Computed values

* Ba2Ca3Bi4 in P21/c: r²SCAN shifted to the HSE06 gap + SOC calculated absorption threshold measured from the band-gap energy 0.26 eV, direct-transition absorption onset at α = 10 × 10⁴ cm⁻¹ 1.08 eV, α_dir(589 nm) 35 per μm, ideal solar cell efficiency η (thickness L = 0.5 μm, direct absorption) 6.2 %
* Al5As2PSe3 in Pmm2: r²SCAN shifted to the HSE06 gap calculated absorption threshold measured from the band-gap energy 1.46 eV, direct-transition absorption onset at α = 10 × 10⁴ cm⁻¹ 3.92 eV, α_dir(589 nm) 0.015 per μm, ideal solar cell efficiency η (thickness L = 0.5 μm, direct absorption) 3.0 %
* NaAgFeF6 in P4_2nm: r²SCAN+U shifted to the HSE06 gap calculated absorption threshold measured from the band-gap energy 0.18 eV, direct-transition absorption onset at α = 10 × 10⁴ cm⁻¹ 2.41 eV, α_dir(589 nm) 0.00 per μm, ideal solar cell efficiency η (thickness L = 0.5 μm, direct absorption) 12.9 %
* Ba3ScGa2O8 in C2/m: r²SCAN shifted to the HSE06 gap calculated absorption threshold measured from the band-gap energy 0.33 eV, direct-transition absorption onset at α = 10 × 10⁴ cm⁻¹ 2.91 eV, α_dir(589 nm) 0.00 per μm, ideal solar cell efficiency η (thickness L = 0.5 μm, direct absorption) 9.0 %